Calculated properties

compound	symmetry	case	theory	remark	result
Cu2Al3	-	(0001) film, about 10 Å thick, with Co for the outermost Al	PBEsol	-	density of states within about 0.2 eV of the Fermi energy 0.866 states/eV per atom; spin polarisation in the vicinity of the Fermi level -53.22 %; largest local spin magnetic moment μ_spin 1.336 Bohr magnetons
MoW2 (10-10)	P-3m1	11.5 Å thin film	PBE	doubtful: it includes the strain energy of another functional's geometry	surface energy 3.50 J m⁻²
ZnSnO3	C2/m	-	rigid-ion Morse (force field)	-	volume per atom 12.1 Å³ per atom
MgO2Pb	P4mm	neutral missing Pb atom, 32-site supercell	HSE06@PBE	-	calculated width of the largest electronic gap close to EF 1.570 eV; calculated HOMO-LUMO energy gap ΔEHL 1.570 eV